Task: estimate the r2SCAN+rVV10 on rev-vdW-DF2 geometries result for single Ga atom on suspended single-layer 1H-TaS₂ with one V_S in the top face (remark: this method missed its lab check; noisy, as this method makes the sheet falsely magnetic; a site away from the opening is lower).
Answer: E_bind at the most favourable binding site, free-atom reference, positive when bound 2.80 eV and energy of the lowest-energy site referenced to the adatom on the pristine sheet 0.27 eV

Task: estimate the r2SCAN-D4//ωB97X-D3(BJ) result for the gas-phase reaction CoCp2 + Si(OH)4 → Co(OSi(OH)3)Cp + CpH (second reactant: a molecular model of a silanol, in a model with no Si-H; surface modeled: silica) (remark: not checked against measurements).
Answer: ΔH of reaction at 298 K 108.2 kJ mol⁻¹

Task: estimate the r2SCAN+rVV10//rev-vdW-DF2 result for the reaction Rh(acac)(CO)* → Rh(CO)* + acac* on Al/Rh-terminated RhAl(110) (acac: acetylacetonate) (remark: the same calculation in rev-vdW-DF2 missed its lab check).
Answer: activation energy from the adsorbed reactant 0.84 eV

Q: What does ωB97M-V/SMD//B3LYP-D4 give for Sn-O bond breaking by OH⁻(aq) in SnO₂ modeled as a Sn(OH)₃-OSn(OH)₃ cluster (1 M etchant, +2 explicit H2O, hydrolytic cleavage) (remark: this method missed its lab check; includes the metal's uptake of water; the metal may hold too few waters; forms with a further bridge, which can be much lower, were left out)?
A: The electronic complexation energy (reactant complex minus separated reactants) is -220.1 kJ mol⁻¹, the transition-state electronic energy for Sn–O bond cleavage relative to separated reactants is -177.9 kJ mol⁻¹ and the Eel(product complex) − Eel(separated reactants) is -183.9 kJ mol⁻¹.

Task: estimate the transition-state theory on optB88-vdW//r2SCAN+rVV10 result for the reaction Si-H* + GeH4 → Si-GeH3* + H2 on Si(110) at 1 ML H coverage (one H on every top-layer Si) (1.25 nm² periodic slab, gas held at 10 Pa) (remark: r2SCAN+rVV10 missed its lab check on sticking probabilities).
Answer: activation energy of the reaction from the adsorbed state, from the local Arrhenius slope at 250 °C 2.16 eV, lg(k/s⁻¹) for the reaction starting from the adsorbed state, 250 °C -9.0 and log10 of the reactive sticking coefficient at 250 °C -21.7

Task: estimate the r2SCAN ΔSCF on r2SCAN+rVV10 geometries result for a surface O atom (bonded to H and Si, and to Mo of the adsorbate; 0.3 Å below the adsorbate-free surface's top heavy atom) beside the adsorbed product of the step O-MoOCl3* + H → O-MoOCl2* + HCl (earlier: MoOCl4 binds at O-H and loses Cl as HCl) on α-cristobalite SiO₂(101) surface with 4.9 single silanol groups per nm² (θ = 0.61 nm⁻²) (remark: its lab check passed, but had no case like this; the product may have lower forms).
Answer: oxygen 1s ionisation energy referred to the adsorbate-free surface's vacuum level after calibration against a single measured line 539.36 eV, ΔEB(O 1s) relative to the substrate line 1.38 eV, O 1s XPS shift due to initial-state effects, measured from the substrate's own peak 1.32 eV and O 1s final-state shift vs. the substrate line 0.06 eV

Q: What does rev-vdW-DF2//r2SCAN+rVV10 give for the reaction O-H* + Mo(NtBu)2(NMe2)2 → O-Mo(NtBu)2(NMe2)* + HNMe2 (Mo(NtBu)2(NMe2)2 = bis(tert-butylimido)bis(dimethylamido)molybdenum) at a full inhibitor layer of butylphosphonic acid (bound by BuPO3H2 + OH* → PC4H10O3* + H2O; 5.4 per nm²), less one molecule per cell, on a-Al₂O₃ slab with 7.2 surface OH per nm² (1.11 nm² surface unit cell) (remark: not checked against measurements; from a constrained structure, not a true saddle; one patch of a glass that a learned potential made; the reference layer relaxed to a lower form; the slab has a lower form)?
A: The ΔE‡ relative to the separated reactants is 8.25 eV and the change in transition-state energy on inhibition, inhibited minus uninhibited, most favourable site on each surface is 9.14 eV.

Task: estimate the rev-vdW-DF2 result for Sn in place of one Co atom 3.0 Å below the Co/Si-terminated CoSi(100) surface (remark: metastable, as a structure with a displaced host atom lies over 1 eV lower).
Answer: Sn z-coordinate relative to the top atoms of the clean slab (positive towards vacuum) -2.78 angstrom, distance of Sn from the ideal lattice position 0.29 angstrom, Sn–Co NN distance 2.53 angstrom, Sn–Si NN distance 2.60 angstrom, QTAIM charge of Sn 0.46 e and maximum atomic displacement d_max in the host 0.63 angstrom

Q: What does PBE0-D3(BJ)//ωB97X-D3(BJ) give for the unimolecular gas-phase decomposition of V(SH)₄ to V(SH)₃ + SH (remark: not checked against measurements)?
A: The D_0 is 2.56 eV.

Q: What does PBEsol + dilute-defect thermodynamics give for YSi [Cmcm, orthorhombic] (Y excess of 0.2 at.%) (remark: the same calculation in r2SCAN missed its lab check on diffusion in compounds)?
A: The effective diffusion activation energy, Si vacancy mechanism, c direction, 300 °C, including vacancy formation and migration is 1.32 eV, the effective diffusion activation energy, Y vacancy mechanism, c direction, 300 °C, including vacancy formation and migration is 6.22 eV, the Ea = E_f + Em for diffusion along [001] mediated by Y antisite-vacancy pairs at 300 °C, effective value is 2.40 eV and the effective activation energy of Y interstitial diffusion along the c axis at 300 °C (formation + migration) is 5.63 eV.

Task: estimate the PBEsol ΔSCF on r2SCAN geometries result for a Ta atom (bonded to 5 N at 2.06 to 2.51 Å and 1 O at 2.13 Å; in the electrode's outer plane) in a stack of (001)-oriented monoclinic HfO₂ between (001)-oriented TaN electrodes (remark: atoms' shifts narrowly missed their lab check; one small model of the interface; the stack has a lower, rebuilt form).
Answer: EB^F(Ta 4f, solid) − EB^V(Ta 4f, TaF₅ gas) -10.96 eV, Ta 4f CLS vs. mean BE inside the electrode 0.54 eV, ΔEB(Ta 4f, initial state) relative to the electrode interior mean 0.54 eV and core-hole screening contribution to the Ta 4f binding energy shift from the average line position inside the electrode 0.00 eV

Task: estimate the optB88-vdW//rev-vdW-DF2 result for surface decomposition of AlHF* to AlH* + F* on the Al termination of RuAl(100) (remark: this method puts whole depositions too far uphill).
Answer: ΔE of reaction with adsorbates at infinite separation 0.27 eV

Task: estimate the r2SCAN ΔSCF on r2SCAN+rVV10 geometries result for a surface Ir atom (bonded to 9 Ir, and to As of the adsorbate; 0.1 Å above the adsorbate-free surface's top heavy atom) beside reacted AsH3 (split into As (on Ir) and 3 × H (on Ir)) on bare Ir(111) slab (θ = 0.98 nm⁻²) (remark: its lab check passed, but had no case like this; other products may be lower).
Answer: Fermi-referenced Ir 4f7/2 XPS binding energy calibrated to a single measured peak 60.45 eV, ΔEB(Ir 4f7/2) relative to the substrate line -0.35 eV, Ir 4f7/2 XPS shift due to initial-state effects, measured from the substrate's own peak -0.43 eV and Ir 4f7/2 final-state shift vs. the substrate line 0.08 eV

Q: What does GGA-PBEsol give for Tb-doped monoclinic HfO₂ (P21/c) with Tb on 12.5% of cation sites and charge-compensating vacancies on 3.12% of O sites (zero external stress, random alloy modelled by one Hf₂₈Tb₄O₆₂ SQS) (remark: not checked against measurements)?
A: The short lattice constant of the pseudocubic cell is 5.150 angstrom, the length of the middle pseudocubic axis is 5.201 angstrom and the longest pseudocubic lattice parameter is 5.305 angstrom.

Q: What does LAK + a wind-force scattering model give for the jump of one solute Sn atom into a neighboring Rh vacancy in Rh [Fm3̄m, cubic] (jump distance 2.69 Å, fractional displacement (0, 0.5, 0.5)) (remark: the same calculation in r2SCAN missed its lab check; its sign is often wrong in transition metals)?
A: The K (= Z*w·ρ, j ∥ jump direction, negative along the electron flow) is 63 μΩ-cm.

Q: What does PBE0-D3(BJ)//ωB97X-D3(BJ) give for the gas-phase dissociative electron attachment e⁻ + InMe(NMe3) → In(NMe3) + CH3⁻ (remark: not checked against measurements)?
A: The 0 K thermochemical threshold energy is 2.27 eV.

Q: What does r²SCAN give for a complex of substitutional C on the O site and interstitial Cu in monoclinic HfO₂ (minimum-energy configuration at every charge state) (remark: the supercell may bias an open shell's anisotropy; not checked against measurements)?
A: The rate of change of formation energy with (001) in-plane biaxial tensile strain at charge 0 is -166 meV/% and the ∂E_form/∂ε for [100] uniaxial loading with free lateral relaxation, tensile strain positive, charge 0 is -63 meV/%.

Q: What does r2SCAN+rVV10//rev-vdW-DF2 give for adsorbed (CH₃)₃CNH₂ on Si-terminated TaSi₂(101̄2) (remark: the same calculation in rev-vdW-DF2 missed its lab check)?
A: The Ead (negative = bound) is -1.26 eV and the ΔE_form with CH₄, NH₃ and H₂ gases as the energy reference is 1.67 eV.

Q: What does HSE06 on r2SCAN geometries give for C2/m β-Ga₂O₃ with 2.78% Br-for-O substitution (1.6×10²¹ dopants per cm³) (periodic array of neutral dopants, site beside 3 Ga (1 of them tetrahedral), at the undoped r2SCAN lattice, no spin-orbit coupling) (remark: not checked against measurements; forms that distort the whole host were lower)?
A: The Fermi energy EF above the conduction-band minimum (CBM) is 1.433 eV.

Task: estimate the ωB97X-D3(BJ) result for the reactant complex of the gas-phase reaction Mo(cyclo[CH2CHCHCHCHCHCH])(CO)2 + SiH(OSiH3)3 → MoH(cyclo[CH2CHCHCHCHCHCH])(Si(OSiH3)3)(CO)2 (singlet; second reactant: a molecular model of a hydride; surface modeled: silica).
Answer: entropy relative to the separated reactants at 298 K and 1 bar -213.1 J/(mol K), molybdenum–oxygen interatomic distance for the additional bond joining the reactants 2.31 angstrom, Mo–O Mayer BO (additional inter-reactant bond) 0.14 and Hirshfeld group charge Q of the atoms originating from the first reactant -0.04 e

Q: What does PBE0-D3(BJ)//ωB97X-D3(BJ) give for the gas-phase dissociative ionization e⁻ + Ge(OMe)2 → Ge(OMe) + OCH3⁺ (rearranged) + 2 e⁻ (remark: not checked against measurements)?
A: The 0 K thermochemical threshold energy is 11.13 eV.

Task: estimate the rev-vdW-DF2 result for SiCl3 adsorbed on Si-terminated C49-TiSi2(021) (axes a < c < b).
Answer: net charge of the adsorbed species by Bader analysis -0.31 e, ΔΦ_ads at an area of 1.36 nm² per adsorbate 0.11 eV and maximum harmonic vibrational wavenumber of the adsorbate 532 cm^-1

Task: estimate the r2SCAN+rVV10 result for a parallel-aligned MoS₂ bilayer undergoing in-plane interlayer translation from AbA BcB to AbA CaC registry (-1% in-plane biaxial strain, sites labeled bottom to top, uppercase for anions and lowercase for cations) (remark: not checked against measurements).
Answer: lattice const. (fixed to the 1L value at this strain) 3.139 angstrom, change in the electrostatic potential step (top vacuum minus bottom vacuum) 102.4 mV, switchable P_2D (half the absolute change in vertical dipole per area) 0.453 pC/m, binding energy between the layers 21.72 meV Å⁻², barrier to relative in-plane translation of the layers 13.89 meV per unit cell and interlayer sliding barrier per unit area 1.627 meV Å⁻²

Task: estimate the CCSD(T)//ωB97X-D3(BJ) result for the gas-phase ligand exchange WF6 + SiH2Cl2 → WClF5 + SiH2ClF (remark: not checked against measurements; its basis overbinds saddles with such heavy atoms, so the barrier is probably too low).
Answer: singlet TS enthalpy relative to isolated reactants (T = 298 K) 120.4 kJ mol⁻¹

Task: estimate the HSE06 on r2SCAN geometries result for a Zn atom (neighbours O at 1.93, 1.96, 2.05 and 2.06 Å; H at 1.87 Å; nearest metal Zn at 2.77 Å; 1.87 Å from the defect) at interstitial H (charge 0; as H on metal; nearest metals Zn at 1.6 Å, Zn at 1.9 Å, In at 2.4 Å, Zn at 3.1 Å and Zn at 3.2 Å) in non-crystalline In-Zn oxide of metal composition In:Zn = 1:1 (remark: a learned potential made the glass; the structure isn't a minimum in HSE06; the isotropic part lacks core polarization; this form is never the stable one in HSE06).
Answer: isotropic ⁶⁷Zn hyperfine coupling constant -36.8 MHz, principal value of A(⁶⁷Zn) with the smallest magnitude -28.1 MHz, ⁶⁷Zn hyperfine coupling Ayy (intermediate-magnitude principal value) -37.4 MHz and largest-magnitude principal value of the ⁶⁷Zn hyperfine tensor -44.8 MHz

Task: estimate the a collision-limit estimate on CCSD(T)//PBE0-D3(BJ) result for the gas-phase reaction Bi(vinyl)Cl2 → BiCl2 + vinyl (remark: not checked against measurements).
Answer: log10 of the upper-bound first-order rate constant (s⁻¹) in the high-pressure limit at 200 °C -7.6, log10 of the upper-bound first-order rate constant (s⁻¹) in the high-pressure limit at 300 °C -3.0 and log10 of the upper-bound first-order rate constant (s⁻¹) in the high-pressure limit at 400 °C 0.2

Task: estimate the r2SCAN-D4/SMD//B3LYP-D4 result for the cleavage of the Si-N bond in Si(NHSiH₃)₃-NH₂ (Si3N4 cluster model) by aqueous HF in the presence of H₃PO₄ (1 M pre-complexed etchant, +3 explicit H2O, associative route) (remark: this method missed its lab check).
Answer: Gibbs energy change ΔG for forming the prereaction complex from the separated reactants at 25 °C -14.9 kJ mol⁻¹, G(TS1) − G(separated reactants) for Si–O formation at 25 °C 11.2 kJ mol⁻¹, relative Gibbs energy of intermediate 1 (adduct, 25 °C, separated reactants = 0) -12.9 kJ mol⁻¹, relative Gibbs energy of TS2 (hydrogen transfer, 25 °C, separated reactants as zero) -10.9 kJ mol⁻¹, ΔG of the second intermediate vs. separated reactants (adduct, 25 °C) -30.5 kJ mol⁻¹ and ΔG(separated reactants → TS3, 25 °C) for Si–F formation coupled with 2 H transfers 7.2 kJ mol⁻¹

Q: What does rev-vdW-DF2//r2SCAN+rVV10 give for the reaction Be (adatom) + Ga (top layer) → Be (top layer) + Ga (adatom) (an adatom's exchange into the top layer) on bare GaN(101̄0) surface (surface cell area 1.32 nm²) (remark: not checked against measurements)?
A: The E_act is 0.43 eV and the backward reaction barrier is 2.59 eV.

Q: What does rev-vdW-DF2 give for the reaction HN(CH3)2* → N(CH3)2* + H* on Ru(0001)?
A: The N–H distance in the transition state, breaking bond is 1.58 angstrom, the transition-state imaginary-mode wavenumber with immobile slab atoms, sign dropped is 1176 cm^-1, the net QTAIM charge on the adsorbate in the transition state is -0.22 e and the zero-point energy correction to the forward activation energy is -0.29 eV.

Task: estimate the ωB97X-D3(BJ) result for gaseous BH3(py)⁻ (doublet, anion of: trihydrido(pyridine)boron).
Answer: charge on the B atom from Hirshfeld population analysis (HPA) -0.10 e, Hirshfeld atomic charge of each terminal H bound to the B centre -0.14 e, Hirshfeld charge on the pyridine ligand -0.48 e, Hirshfeld atomic spin population of boron 0.02, Hirshfeld spin population on each terminal H atom bonded to the central B 0 and Hirshfeld spin population on the pyridine ligand 0.96

Q: What does r²SCAN give for a complex of substitutional N on the O site and interstitial H in monoclinic ZrO₂ [P2₁/c, monoclinic] (charge 0, at a 3-fold site of O, C1 symmetry, atom: the defect's N, with 1 H, 3 Zr and 2 O as neighbours)?
A: The on-site IFC along the stiffest principal axis (rest of the lattice fixed) is 41.7 eV/Å², the on-site force constant along the intermediate principal axis (all other atoms fixed) is 24.8 eV/Å² and the on-site force constant along the softest direction (all other atoms fixed) is 13.5 eV/Å².

Q: What does HISS + one-dimensional multiphonon theory with HSE06 coupling give for a complex of substitutional Ca on the Ga site and a N vacancy defect in α-GaN (spin magnetic moments of 0 and 1 μB in charge states +2 and +1, respectively) (remark: such values missed their lab check badly, and real capture can be far faster)?
A: The hole capture cross section by direct multiphonon emission at 300 K for the defect in charge state +1 is 1.1e-17 cm².